Calculated properties

- the transition state of the gas-phase silylation Ti(N(CH3)2)4 + Si2H6 → Ti(N(CH3)2)3(SiH3) + SiH3N(CH3)2, singlet path: ωB97X-D3(BJ) imag. freq. (abs. value) 215 cm⁻¹, r_Ti–Si (extra reactant–reactant bond) 2.74 Å, bond order (Mayer) of the additional Ti···Si bonding interaction between the reactants 0.27, r_Ti–H (extra reactant–reactant bond) 2.38 Å, bond order (Mayer) of the additional Ti···H bonding interaction between the reactants 0.12, net charge of the first reactant fragment from Hirshfeld population analysis 0.15 e